Simulation summary

| Formula | Case | Functional | Remark | Indium 3d5/2 core-electron binding energy shift (ΔCEBE) from the same level in the substrate [eV] |
|---|---|---|---|---|
| bare amorphous InGaZnO4 | In atom (bonded to 3 N, and to 2 O of the surface) of intact adsorbed In(NMe2)3, coverage 0.86 per nm² | PBEsol ΔSCF on r2SCAN+rVV10 geometries | its lab check passed, but had no case like this; one small patch, and a learned potential made the glass | 0.31 |